DFT results

Calculations on CsGaTe2 (space group P63mc) with r2SCANh yield a net spin moment of 0.00 μB/atom.
With r²SCAN, we obtain for InMoO3 (space group P21/m) a net spin moment of 0.00 μB/atom.